DFT results

1. hexagonal TaMo2TiS8 [P-6m2], neutral Ta on the Mo site, calculated in a cell of 36 atoms: HSE06 hybrid DFT D(E) averaged from about 0.4 eV below to about 0.4 eV above EF 0.253 states/eV per atom
2. Cr3Si [Pm-3n], Sn substituting for Cr, 1 in 24: HSE06 hybrid DFT D(E) averaged from about 0.4 eV below to about 0.4 eV above EF 0.464 states/eV per atom
3. orthorhombic CoRh2W [Ama2], neutral Co on the W site, calculated in a cell of 32 atoms: rMS-RPBEl D(E) averaged from about 0.4 eV below to about 0.4 eV above EF 0.626 states/eV per atom, spin polarization P close to the Fermi level -6.72 %, maximum local spin moment 2.152 μ_B
4. hexagonal BiGaBa6Sb [P-6]: HSE06 hybrid DFT D(E) averaged from about 0.4 eV below to about 0.4 eV above EF 0.820 states/eV per atom
5. trigonal SnSc3CN [P-3m1]: HSE12s (remark: doubtful) D(E) averaged from about 0.4 eV below to about 0.4 eV above EF 0.301 states/eV per atom
6. Ag12Ga3Sn [P4/mmm]: r²SCAN+SOC (remark: doubtful) D(E) averaged from about 0.4 eV below to about 0.4 eV above EF 0.333 states/eV per atom
7. trigonal MnSrAsO6 [P312]: AM05 D(E) averaged from about 0.4 eV below to about 0.4 eV above EF 0.312 states/eV per atom, spin polarization P close to the Fermi level 99.55 %, maximum local spin moment 1.907 μ_B
8. monoclinic ordered Zr0.5Ti0.5Te2 [P2/m]: SCAN+rVV10 D(E) averaged from about 0.4 eV below to about 0.4 eV above EF 0.407 states/eV per atom
9. tetragonal Co3Ta [I4/mmm], Ni-on-Co substitution (site 3 of 3), site fraction 1/24: DFT (PBEsol) D(E) averaged from about 0.4 eV below to about 0.4 eV above EF 1.252 states/eV per atom
10. tetragonal MnRbSe2 [I-4m2], neutral Mn monovacancy, calculated in a cell of 36 atoms: DFT (PBEsol) D(E) averaged from about 0.4 eV below to about 0.4 eV above EF 0.449 states/eV per atom, spin polarization P close to the Fermi level 84.46 %, net spin magnetic moment per cell 29 μ_B, maximum local spin moment 3.848 μ_B
11. γ-MoC [P-6m2], Ca substituting for Mo, 1 in 18: rVV10 D(E) averaged from about 0.4 eV below to about 0.4 eV above EF 0.382 states/eV per atom
12. tetragonal Zn2AuPt3 [P4/mmm], neutral Pt monovacancy (next to 4 Au, 4 Pt and 4 Zn), calculated in a cell of 24 atoms: DFT (PBEsol) D(E) averaged from about 0.4 eV below to about 0.4 eV above EF 0.333 states/eV per atom